{"compound": "silicon-I", "system": "Au_{Si}-F_{i} complex, q = +1, point group Cs, approximately C_3v", "method": "RPBE at r2SCAN's lattice", "remark": "further local modes may be missing", "d(F–Si) at the defect (64-atom host supercell, 1 k-point) [Å]": 1.642}
{"compound": "α-cristobalite SiO2(101) with 4.9 single silanols per nm²", "system": "F atom (bonded to Si; accepting an H bond from O; one of 2 alike) of intact adsorbed SiF2, coverage 0.61 per nm²", "method": "r2SCAN+rVV10", "remark": "at best metastable, as a reacted form is lower", "bond length d(F-Si) [Å]": 1.64, "accepted H-bond length (H···acceptor, O donor) [Å]": 1.98, "vertical offset Δz from the highest non-H atom of the pre-adsorption surface [Å]": 1.1}